Simulation summary

| Formula | Symmetry | Case | Method | Result |
|---|---|---|---|---|
| Mg₂ZnO₃ | P3̄m1, #164 | (0001)-plane biaxial strain: -1.6% | PBEsol | lowest optical-branch frequency at the BZ center (negative for an imaginary mode) 141.7 cm-1; average electronic part of the relative permittivity 3.675; orientationally averaged refractive index in the long-wavelength limit 1.917; ne − no -0.005 |
| Cu | - | - | LDA | D(E) averaged from about 0.2 eV below to about 0.2 eV above EF 0.296 states/eV per atom; mean Fermi speed 10.99 10⁵ m/s |
| NbMoO₄ | C2/m, #12 | (010)-plane biaxial strain: +2.4% | r2SCAN | longest Nb bond length in the first coordination shell 2.073 Å; strain perpendicular to the (010) plane -0.456 % |
| Ga2NAs | Cm | +1% biaxial strain in the (001) plane | MACE-MPA-0 (machine-learned potential) | strain energy per atom 0.996 meV per atom; average in-plane stress (tensile positive) 0.923 GPa |